Calculated properties

With HSE06, we obtain for a Ga dangling bond (backed by three As) with added H near the interface of HfO2 on GaAs(110) (0.9 Å deep in GaAs, from interface 1 at its top (110) face bordering HfO₂) (remark: one site in one model; a lower structure may be missing; not checked against measurements) an energy gain on capture of a free H atom (positive if bound) without change of the charge state 0 of 3.09 eV, an E_bind(H) (relative to the isolated atom, εF at the VBM of GaAs, positive if exothermic) of 2.07 eV, an Eb vs. free H atom (EF = Ev + Eg/2 in GaAs, > 0 if bound) of 2.69 eV and an energy gain on capture of a neutral H atom from vacuum (Fermi level at the GaAs conduction-band minimum, positive if exothermic) of 2.92 eV. With PBE0-D3(BJ)//ωB97X-D3(BJ), we obtain for the gas-phase electron–TaF(OH) collision process yielding the Ta(OH)⁺ fragment ion, a neutral F atom and 2 free electrons (remark: not checked against measurements; a ground state's spin is unsure) a thermochemical threshold at 0 K of 13.43 eV. Calculations on one H2O molecule on free-standing monolayer h-BN with a triangular nine-atom hole (six B and three N) whose 9 rim atoms each carry one H (at the maximum of the minimum-energy path through the sheet) with r2SCAN+rVV10 (remark: the top lies outside the opening, and another way may avoid it) yield an average in-plane displacement of the opening's nearest atoms away from the guest of -0.02 Å, a largest atomic shift in the 2D host lattice of 0.13 Å, a substrate deformation energy of 0.01 eV and a total spin magnetic moment of 0.00 Bohr magnetons. With ωB97M-V/SMD//B3LYP-D4 with no outer waters, we obtain for the aqueous-phase ligand exchange between [Ge(C₆H₄O₂)(OH)₂(H₂O)] and C₆H₆O₂ yielding [Ge(C₆H₄O₂)₂(H₂O)₂] + H₂O (ligand, in any protonation state: catecholate) (remark: not checked against measurements, and ωB97M-V/SMD's mean absolute error on binding constants is 8.1 log units) a log K at 25 °C of -1.2 and a standard reaction Gibbs energy at 25 °C of 6.8 kJ/mol. Calculations on the formation of [MoF₆]⁻ from [MoF₅(H₂O)] and F⁻ in water with release of H₂O with PBE0-D3(BJ)/SMD//B3LYP-D4 with 12 explicit outer waters (remark: the same calculation in ωB97M-V/SMD missed its lab check; the method's mean absolute error on like measurements is 2.2 log units) yield a decadic logarithm of the complexation constant at 25 °C of 0.4. Calculations on the reaction Ta((CH3)3CN)(N(CH3)2)2(NH)* → Ta((CH3)3CN)(N(CH3)2)2* + NH* on N-terminated ε-TaN(10-11) with r2SCAN+rVV10//rev-vdW-DF2 (remark: this method puts whole depositions too far uphill) yield a reaction energy at infinite separation of the adsorbed species of -1.19 eV. Calculations on an ordered monolayer of the thiol C11H24OS (R-SH → RS* + ½ H2, R = 11-hydroxyundecyl) on clean ruthenium (0001) surface (areal density 3.97 nm⁻², 1-molecule supercell) with BEEF-vdW on rev-vdW-DF2 geometries (remark: this kind of calculation missed its lab check; such changes were mostly too negative) yield a Φ_coated − Φ_uncoated of -2.72 eV. With RPBE, we obtain for hafnium at the titanium position (HfTi) in cubic titanium monocarbide (remark: not checked against measurements) an elastic dipole P, with Pij = P δij (positive for expansion of the host) of 8.0 eV.